First-principles data

DFT-r2SCAN run on Y2Ir3Al9 in C2/c finished: average Bader volume of Y = 15.3 Å^3, average Bader volume of Ir = 38.7 Å^3, average Bader volume of Al = 9.5 Å^3
DFT-HSE06 run on RbMnAuS2 in Cmme, #67 finished: theoretical energy band gap = 2.4 eV
DFT-r2SCAN run on Mg3Pt4Al in P4/mmm, #123 finished: L* (CIELAB colour) = 80, colour parameter a* = 4, b* value = 2, chroma (C*_ab) = 4
DFT-r2SCAN run on HfBe in Cmcm, #63 finished: imaginary part of the dielectric constant due to interband transitions at 0.5 eV = 56, imaginary part of the dielectric constant due to interband transitions at 0.75 eV = 43, imaginary part of the dielectric constant due to interband transitions at 1 eV = 32, imaginary part of the dielectric constant due to interband transitions at 1.25 eV = 22, imaginary part of the dielectric constant due to interband transitions at 1.5 eV = 15, imaginary part of the dielectric constant due to interband transitions at 2 eV = 13
r2SCAN+rVV10 run on PbTe2 in Pa-3, #205 finished: bulk elastic modulus = 35 GPa
r2SCAN+rVV10 run on BaPbIn2Br6 in R3, #146 finished: volume = 35 Å3/atom
DFT-r2SCAN run on Ba2B2O5 in P21/c, #14 finished: occupation n_5p per Ba atom = 5.9, barium 5p band centre (filled states only, valence band top at zero) = -10.41 eV, occupation n_2p per B atom = 1.1, boron 2p band centre (filled states only, valence band top at zero) = -4.02 eV, occupation n_2p per O atom = 5.1, oxygen 2p band centre (filled states only, valence band top at zero) = -2.24 eV
DFT-r2SCAN run on Cs3DyF6 in C2/m, #12 finished: ΔH_f = -3.6 eV atom⁻¹
DFT-r2SCAN run on Y12Ni5In in Immm, #71 finished: average Bader volume of Y = 21.7 Å^3, average Bader volume of Ni = 28.1 Å^3, average Bader volume of In = 46.6 Å^3
DFT-r2SCAN run on LaAlGeO5 in C2/c, #15 (remark: elastically unstable) finished: C44 = -7.7 GPa, C55 = 66.7 GPa, C66 = 53.0 GPa, C15 = 29.5 GPa, C25 = 0.4 GPa, C35 = 1.9 GPa
r2SCAN+rVV10 run on NaZn2GaBr6 in C2/c, #15 finished: energy above hull (E_hull) = 71 meV atom⁻¹, cohesive energy = 2.67 eV atom⁻¹, crystal density = 3.90 g/cm3
DFT-r2SCAN run on NiPd4ZnGa2 in P4/mmm finished: unscreened plasma frequency = 5.57 eV, root-mean-square Fermi velocity = 6.30 ×10⁵ m/s, electrical resistivity times electron MFP = 10.5 ×10⁻¹⁶ Ω m², minimum plasma frequency = 4.56 eV, largest principal plasma frequency = 6.01 eV, ρλ product along the best axis = 8.86 ×10⁻¹⁶ Ω m²